First-principles data

| Compound | Symmetry | System | Functional | Remark | Result | observed |
|---|---|---|---|---|---|---|
| WMoSe2Te2 | P-6m2, hexagonal | +0.75% uniaxial strain along [1-100] | rVV10 | - | volume 24.0 Å³/atom | - |
| TlCuTiN2 | P-4m2 | - | PBEsol | - | density 7.123 g/cm³; mean distance to the nearest neighbour 2.168 Å; lattice constant a 3.586 Å; lattice constant c 6.232 Å; mean distance from the Tl site to its 10 nearest neighbours 3.209 Å | - |
| zinc monoxide (ZnO) | P6_3/mmc, hexagonal | - | PBE+D3(BJ) | doubtful | lattice constant c 6.143 Å | - |
| Sr2FeTaO6 | P4/mmm, tetragonal | +1.6% uniaxial strain along [100], other dimensions held | r2SCAN | - | net moment 0.47 μB/atom | - |
| hafnium titanate (HfTiO4) | Cm, monoclinic | - | PBEsol | without LO-TO splitting | top optical phonon 869 cm-1 | - |
| InGaAl2N4 | Pm, monoclinic | - | PBE | - | volume 12.2 Å³/atom | - |
| rhombohedral CsGeBr3 | R3m | +2% biaxial strain in the (0001) plane | PBEsol | - | calculated smallest direct gap 1.500 eV | - |
| RbTiSSe | Pmm2, orthorhombic | on the lattice of KTiSSe | LDA | - | net moment 0.20 μB/atom | - |
| ilmenite-type LiNbO3 | R-3 | at 12 GPa | GW (G0W0 from PBE) | - | calculated band gap 5.56 eV | LiNbO3 (R3c) at ambient pressure: optical gap 3.72 eV (single crystal, nominally pure, congruent composition (Li-deficient), optical transmission edge) |
| Pb2Sc2Te5 | Cm, monoclinic | - | PBE | doubtful: it includes the strain energy of another functional's geometry | energy of formation -0.77 eV/atom | - |
| SnCdTe2 | P-6m2, hexagonal | - | PBE+D3(BJ) | - | energy of formation -0.06 eV/atom | - |
| Ni2Al5 | I4/mmm, tetragonal | +2.4% uniaxial strain along [110], other dimensions held | EAM (force field) | - | energy relative to the unstrained cell 4.515 meV/atom; uniaxial stress, positive in tension 4.356 GPa | - |